AlN(0001) with a 3:4 ratio of adsorbed F to top-layer Al, surface Al atom (bonded to F and 3 N; 1.7 Å below the adsorbate-free surface's top heavy atom) beside intact adsorbed SiH4, coverage 1.00 per nm²
functional: r2SCAN ΔSCF on r2SCAN+rVV10 geometries
remark: its lab check passed, but had no case like this; the slab has an unscreened polarization field; the slab's own field lowers the top's lines by roughly 0.55 eV against the substrate's; a bond of the surface opens
Al 2p3/2 chemical shift referenced to the substrate's own Al 2p3/2 line: -0.31 eV
initial-state contribution to the substrate-referenced aluminum 2p3/2 binding-energy shift: -0.73 eV

hydroxylated α-Al₂O₃ (0001) facet with bridge-bonded OH at a surface concentration of 15.3/nm², surface Al atom (bonded to 5 O; 1.4 Å below the adsorbate-free surface's top heavy atom) beside the adsorbed product of the step O-H* + WCl5 → O-WCl4* + HCl, coverage 0.73 per nm²
functional: HSE06 ΔSCF on r2SCAN+rVV10 geometries
remark: its lab check passed, but had no case like this; the product may have lower forms
Al 2p3/2 chemical shift referenced to the substrate's own Al 2p3/2 line: 0.54 eV